Calculated properties

underdense amorphous InGaZnO4 of density 5.53 g/cm³, O atom (bonded to 1 In, 1 Ga and 2 Zn; to 1 In and 3 Zn without the defect; 3.07 Å from the defect) at interstitial H (charge -1; as H on metal; nearest metals Zn at 1.6 Å, Zn at 1.7 Å, In at 3.2 Å, In at 3.4 Å and Zn at 3.4 Å) / LAK on r²SCAN geometries (remark: such values missed their lab check; a learned potential made the glass; usually not the lowest form at this charge) / electric quadrupole coupling constant C_Q of the O-17 nucleus -2.80 MHz
gas-phase dissociative ionization e⁻ + NiCl2(NHMe2) → NiCl2 + HNMe2⁺ + 2 e⁻ / B2GP-PLYP-D3(BJ)//ωB97X-D3(BJ) (remark: not checked against measurements) / thermochemical reaction threshold ΔE(0 K) 9.68 eV
Co(0001) (clean surface), reaction Ta(NMe2)5 → Ta(NMe2)4* + NMe2* (Ta(NMe2)5 = pentakis(dimethylamido)tantalum), 10 Pa gas pressure, 0.84 nm² cell / transition-state theory on r²SCAN+rVV10 (remark: this method missed its lab check on sticking probabilities; crowded by its periodic images; the product can fall back, so it assumes a further step that takes 1 s; with estimated vibrations) / lg(r_net / s⁻¹) per site, competing pathways excluded, T = 150 °C -1.1 / lg(r_net / s⁻¹) per site, competing pathways excluded, T = 250 °C -2.5 / lg(r_net / s⁻¹) per site, competing pathways excluded, T = 350 °C -4.7 / lg(r_net / s⁻¹) per site, competing pathways excluded, T = 450 °C -6.3
gaseous SnMe3(NEt2), name: (diethylamido)trimethyltin / ωB97M-V//ωB97X-D3(BJ) (remark: the ion is at best metastable) / Sn 5p character of the excess-electron orbital in the relaxed anion 34 % / Sn 5s character of the excess-electron orbital in the relaxed anion 17 % / N 2p character of the excess-electron orbital in the relaxed anion 16 % / C 2p character of the excess-electron orbital in the relaxed anion 13 % / H 1s character of the excess-electron orbital in the relaxed anion 6 % / C 2s character of the excess-electron orbital in the relaxed anion 5 %
OH-terminated m-HfO2(001) (7.6 bridging OH nm⁻²), N atom (in C6H17HfN2O; bonded to 2 C and Hf; one of 2 alike) of the adsorbed product of the step O-Hf(NEtMe)3* + H2O → O-Hf(NEtMe)2(OH)* + HNEtMe (earlier: Hf(NEtMe)4 binds at O-H and loses NEtMe as HNEtMe), surface concentration Γ = 0.95 nm⁻² / r²SCAN+rVV10 (remark: the product may have lower forms) / d_N-C 1.45 Å / d_N-Hf 2.07 Å / z coordinate relative to the highest non-hydrogen atom of the slab without adsorbate 2.7 Å
the gas-phase silylation Ga(CH3)3 + SiH2Cl2 → Ga(SiHCl2)(CH3)2 + CH4 / transition-state theory with Eckart tunneling on PBE0-D3(BJ)//ωB97X-D3(BJ) (remark: not checked against measurements) / log10 of the high-pressure-limit rate constant (cm³ molecule⁻¹ s⁻¹) at 100 °C -30.1 / log10 of the high-pressure-limit rate constant (cm³ molecule⁻¹ s⁻¹) at 200 °C -26.9 / log10 of the high-pressure-limit rate constant (cm³ molecule⁻¹ s⁻¹) at 300 °C -24.7 / log10 of the high-pressure-limit rate constant (cm³ molecule⁻¹ s⁻¹) at 400 °C -23.1
a-InGaZnO (In:Ga:Zn = 3:2:1), Zn atom (bonded to 4 O; 3.57 Å from the defect) at interstitial H (charge +1; as a hydroxyl; nearest metals In at 2.5 Å, In at 2.7 Å, In at 2.7 Å, In at 2.9 Å and Ga at 2.9 Å) / r²SCAN (remark: such values missed their lab check; a learned potential made the glass) / nuclear quadrupole coupling constant C_Q of ⁶⁷Zn 21.1 MHz / EFG asymmetry parameter η 0.49
gas-phase dissociative electron attachment e⁻ + Mo(OMe)3 → Mo(OMe)2 + OCH3⁻ / r²SCAN-D4//ωB97X-D3(BJ) (remark: not checked against measurements; a ground state's spin is unsure) / thermochemical reaction threshold ΔE(0 K) 2.82 eV